crystal & system & method & remark & result \\
\hline
H interstitial in 1:3:6 (In:Ga:Zn) amorphous In-Ga-Zn oxide & charge: -1, H–Zn bonds: 1.57 Å and 1.88 Å, nearest O to H: 2.35 Å & r²SCAN & a learned potential made the glass; this method's wavenumbers just missed their lab check & highest harmonic wavenumber of H 1796 cm-1; Bader charge of H -0.41 e \\
Ga$_2$O$_3$ in the amorphous phase & O atom (bonded to 3 Ga; 3.90 Å from the defect) at interstitial H (charge -1; as a hydroxyl; nearest metals Ga at 2.5 Å, Ga at 2.6 Å, Ga at 2.6 Å, Ga at 2.7 Å and Ga at 3.0 Å) & LAK on r2SCAN geometries & such values missed their lab check; a learned potential made the glass; metals trap two of the electrons, and in HSE06 such forms are almost never as stable as charge +1 & quadrupole coupling C_Q of ¹⁷O 3.54 MHz \\
polar orthorhombic (Pca21) HfO$_2$ with Co on 6.25% of the cation sites and compensating vacancies on 3.12% of the O sites & at zero stress, single quasirandom Hf$_{30}$Co$_2$O$_{62}$ supercell without domain walls, tensor axes: 1 long axis, 3 along P (P = 0 in fluorite) & PBEsol & not checked against measurements & piezoelectric constant d33 -1.5 pm/V; piezoelectric constant d31 -3.0 pm/V; piezoelectric constant d32 -2.5 pm/V; piezoelectric constant d15 -3.0 pm/V; piezoelectric constant d24 7.1 pm/V; piezoelectric constant d33,f of a clamped film (along c) -3.17 pm/V \\
hcp Ru (10$\bar{1}$1)[1$\bar{2}$10] symmetric tilt grain boundary containing C & substitutional at a Ru site 2.9 Å from the GB plane, one solute per 0.66 nm² & r²SCAN & this method missed its lab check; the solute relaxes over 1 Å off that site & segregation energy from an interstitial site in bulk Ru (negative if bound) 1.37 eV \\
adlayer of iPr-amd on Ni/Si-terminated NiSi(010) (axes b < a < c) & 1.73 nm² cell, iPr-amd: N,N'-diisopropylacetamidinate & r2SCAN+rVV10//rev-vdW-DF2 & not checked against measurements; a forced packing, past saturation & mean formation energy per adsorbate (2.3 per nm², against CH4(g), NH3(g) and H2(g)) 6.34 eV \\
bare m-HfO$_2$(001) surface & C atom (bonded to 3 H and C; one of 2 alike) of intact adsorbed acetylacetone (enol), adsorption density 0.95 nm⁻² & HSE06 ΔSCF on r2SCAN+rVV10 geometries & not checked against measurements; the surface is metastable, as it has a lower form; at best metastable, as a reacted form is lower; a bond of the surface opens & core-level C 1s binding-energy shift (relative to C bonded to 3 H and C in gaseous Hacac, 1.50 Å from its heavy neighbour) -0.84 eV \\
polar orthorhombic (Pca21) ZrO2 with Ce on 6.25% of the cation sites & (111) film at -3% biaxial strain, one quasi-random Zr30Ce2O64 cell, single domain, axis 1 the long one and 3 along the polarization as counted from fluorite & r2SCAN+rVV10 & not checked against measurements & elastic constant C44 86 GPa; elastic constant C55 92 GPa; elastic constant C66 128 GPa \\
an extra Sb atom in porous organosilicate glass (SiCOH) with two methyl groups to three Si & charge +2, Fermi level at mid-gap, mean over cells' lowest sites & HSE06 on r2SCAN geometries & not checked against measurements; the glass is a bond-switching model & solution energy (against a free Sb atom) 2.64 eV \\
[Ga(C$_6$H$_5$O$_7$)(OH)(H$_2$O)$_2$]⁻ anion in water & octahedral, singlet, ligand bound by 1 alcohol O and 2 carboxyl O, protonated at carboxyl O; ligand, in any protonation state: citrate & ωB97M-V/SMD//B3LYP-D4 with no outer waters & - & Wiberg bond order from Ga to the ligand's alcohol O 0.47; lowest Wiberg bond order from Ga to the ligand's carboxyl O 0.39; highest Wiberg bond order from Ga to the ligand's carboxyl O 0.41; Wiberg bond order from Ga to hydroxide 0.63; lowest Wiberg bond order from Ga to water 0.31; highest Wiberg bond order from Ga to water 0.33 \\
Si-face 4H-SiC(0001) with 1 ML of H in on-top sites & surface Si atom (bonded to 3 C, and to C of the adsorbate; level with the adsorbate-free surface's top heavy atom) beside reacted CF2 (turned into CHF2 (with H from the slab, on Si)), adsorption density 1.02 nm⁻² & PBEsol ΔSCF on r2SCAN+rVV10 geometries & other products may be lower & core-level Si 2p3/2 binding energy (from the vacuum level of the adsorbate-free surface, calibrated to one measured line) 105.61 eV; core-level Si 2p3/2 binding-energy shift (relative to the substrate's own line) 0.03 eV \\
InGaZnO4 (R3m) with Al on 4% of the Zn sites (4.9×10²⁰ cm⁻³) & crystal with Ga and Zn in separate layers, periodic array of neutral dopants, at the undoped r2SCAN lattice, no spin-orbit coupling & LAK on r2SCAN geometries & the same calculation in HSE06 missed its lab check & calculated change in the band gap on doping (between the host-like band edges) 0.013 eV \\
a-InGaZnO$_4$ cooled at a rate of 3 × 10¹² K/s & Zn atom (neighbours O at 1.87, 1.92 and 2.01 Å; H at 1.65 Å; nearest metal Zn at 2.87 Å; 1.65 Å from the defect) at an O vacancy holding two H (charge 0; as two H on metals; the missing O was bonded to 2 In, 1 Ga and 1 Zn; nearest metals Ga at 1.7 Å, Zn at 2.0 Å, In at 2.2 Å, In at 2.6 Å and Zn at 3.3 Å) & HSE06 on r2SCAN geometries & such values missed their lab check; a learned potential made the glass & quadrupole coupling C_Q of ⁶⁷Zn -22.8 MHz; field-gradient asymmetry η 0.75 \\